Zr(PO4)F [C2/c, no. 15] | r²SCAN | nearest neighbours (P–O) 1.53 Å | nearest neighbours (Zr–O) 2.05 Å | nearest neighbours (Zr–F) 2.09 Å
SrHf(PO4)2 [C2/m] | r²SCAN | nearest neighbours (P–O) 1.50 Å | nearest neighbours (Hf–O) 2.02 Å | nearest neighbours (Sr–O) 2.60 Å
CsLiF2 [C2/c] | r²SCAN | nearest neighbours (Li–F) 1.83 Å | nearest neighbours (Cs–F) 2.95 Å
LiFeAs (lithium iron arsenide) [P4/nmm, no. 129] | r²SCAN | nearest neighbours (Fe–As) 2.45 Å | nearest neighbours (Li–As) 2.66 Å